First-principles data

methylated amorphous SiO2 (a model of SiOCH), with 2.8 Si-CH3 and 1.4 OH per nm², reaction CF3COOH → C2HO2F3(CH3)* (in which the surface's Si-C bond parts, with what it took from the surface in brackets), 1.45 nm² cell, gas at 10 Pa by transition-state theory on ωB97M-V//r²SCAN+rVV10 (remark: r2SCAN+rVV10 missed its lab check on sticking probabilities; one patch of a glass that a learned potential made; the slab may have a lower form; with estimated vibrations) => log10 of the site-normalised net rate (s⁻¹) at 150 °C, parallel reactions not considered -26.4, log10 of the site-normalised net rate (s⁻¹) at 250 °C, parallel reactions not considered -21.6, log10 of the site-normalised net rate (s⁻¹) at 350 °C, parallel reactions not considered -18.3, log10 of the site-normalised net rate (s⁻¹) at 450 °C, parallel reactions not considered -15.9
a-Al2O3 (7.2 OH/nm²), reaction O-H* + MoO2Cl2 → O-MoO2Cl* + HCl at a full inhibitor layer of butylamine (bound by BuNH2 + OH* → C4H10N* + H2O; 3.6 per nm²), less one molecule per cell,, A = 1.11 nm², P = 10 Pa by transition-state theory on r²SCAN+rVV10 (remark: not checked against measurements; an unconfirmed saddle; one patch of a glass that a learned potential made; the separated products may be too high; the slab has a lower form; with estimated vibrations) => log10 of the site-normalised net rate (s⁻¹) at 250 °C, parallel reactions not considered 4.1, log10 of the site-normalised net rate (s⁻¹) at 400 °C, parallel reactions not considered 3.6, log10 of the site-normalised net rate (s⁻¹) at 550 °C, parallel reactions not considered 2.9
W(110) (clean surface), reaction HfCp2Cl2 → HfC10H8Cl* + H* + H* + Cl* (in which further bonds part too; HfCp2Cl2 = dichlorobis(cyclopentadienyl)hafnium), A = 1.13 nm², P = 10 Pa by transition-state theory on r²SCAN+rVV10 (remark: this method missed its lab check on sticking probabilities; other bonds change too; the adsorbed molecule has a nearly broken bond; the saddle covers only part of the step; the saddle may be that of another motion; with estimated vibrations) => log10 of the site-normalised net rate (s⁻¹) at 150 °C, parallel reactions not considered 4.1, log10 of the site-normalised net rate (s⁻¹) at 250 °C, parallel reactions not considered 4.1, log10 of the site-normalised net rate (s⁻¹) at 350 °C, parallel reactions not considered 4.0, log10 of the site-normalised net rate (s⁻¹) at 450 °C, parallel reactions not considered 4.0
bare Ru(0001), reaction RuO4 → RuO3* + O* at a full inhibitor layer of (dimethylamino)trimethylsilane (bound by SiMe3(NMe2) → SiC5H14N* + ½ H2; 1.9 per nm²), 1.57 nm² cell, gas at 10 Pa by transition-state theory on optB88-vdW//r²SCAN+rVV10 (remark: not checked against measurements; from a constrained structure, not a true saddle; its electronic state is in doubt; the inhibitors move aside, over an unknown barrier; with estimated vibrations) => log10 of the site-normalised net rate (s⁻¹) at 150 °C, parallel reactions not considered 4.3, log10 of the site-normalised net rate (s⁻¹) at 250 °C, parallel reactions not considered 4.3, log10 of the site-normalised net rate (s⁻¹) at 350 °C, parallel reactions not considered 4.2
a-HfO2 (6.7 OH/nm²), reaction [C4H9S]* + HfCp2Cl2 → Cl* + [C4H9S]Hf(C5H5)2Cl (HfCp2Cl2 = dichlorobis(cyclopentadienyl)hafnium) at a full inhibitor layer of butanethiol (bound by BuSH + OH* → C4H9S* + H2O; 3.3 per nm²), less one molecule per cell,, A = 1.19 nm², P = 10 Pa by transition-state theory on optB88-vdW//r²SCAN+rVV10 (remark: not checked against measurements; from a constrained structure, not a true saddle; in the adsorbed product the ligand only bridges to the surface; one patch of a glass that a learned potential made; the constraint may raise the top; the products lie above the transition state; with estimated vibrations) => log10 of the site-normalised net rate (s⁻¹) at 150 °C, parallel reactions not considered -2.6, log10 of the site-normalised net rate (s⁻¹) at 250 °C, parallel reactions not considered -1.2, log10 of the site-normalised net rate (s⁻¹) at 350 °C, parallel reactions not considered -0.6
a-Si3N4 (4.3 NH2/nm², 4.3 NH/nm²) after the reaction N-H* + MoCl5 → N-MoCl4* + HCl, reaction MoCl4* + H2 → MoHCl3* + HCl, A = 1.16 nm², P = 10 Pa by transition-state theory on rev-vdW-DF2//r²SCAN+rVV10 (remark: not checked against measurements; its edge-sharing tetrahedra may be unusually reactive; one patch of a glass that a learned potential made; the adsorbed by-product has given its proton to another atom; the precursor's own reaction is doubtful; the slab has a lower form) => log10 of the site-normalised net rate (s⁻¹) at 150 °C, parallel reactions not considered -9.6, log10 of the site-normalised net rate (s⁻¹) at 250 °C, parallel reactions not considered -7.4, log10 of the site-normalised net rate (s⁻¹) at 350 °C, parallel reactions not considered -5.9, log10 of the site-normalised net rate (s⁻¹) at 450 °C, parallel reactions not considered -4.8
bare TiN(100), reaction triazole → C2H2N3* + H* (by N-H scission, on the surface's metal atoms; triazole = 1,2,4-triazole), 1.16 nm² cell, gas at 10 Pa by transition-state theory on optB88-vdW//r²SCAN+rVV10 (remark: r2SCAN+rVV10 missed its lab check on sticking probabilities; assumes that the H is carried off; with estimated vibrations) => log10 of the site-normalised net rate (s⁻¹) at 150 °C, parallel reactions not considered 1.8, log10 of the site-normalised net rate (s⁻¹) at 250 °C, parallel reactions not considered 1.6, log10 of the site-normalised net rate (s⁻¹) at 350 °C, parallel reactions not considered 1.4, log10 of the site-normalised net rate (s⁻¹) at 450 °C, parallel reactions not considered 1.3
Cu(111) (clean surface), reaction MoOCl4 → MoOCl3* + Cl*, A = 0.88 nm², P = 10 Pa by transition-state theory on optB88-vdW//r²SCAN+rVV10 (remark: r2SCAN+rVV10 missed its lab check on sticking probabilities; the product can fall back, so it assumes a further step that takes 1 s) => log10 of the site-normalised net rate (s⁻¹) at 150 °C, parallel reactions not considered 0.8, log10 of the site-normalised net rate (s⁻¹) at 250 °C, parallel reactions not considered 0.7, log10 of the site-normalised net rate (s⁻¹) at 350 °C, parallel reactions not considered 0.7, log10 of the site-normalised net rate (s⁻¹) at 450 °C, parallel reactions not considered 0.6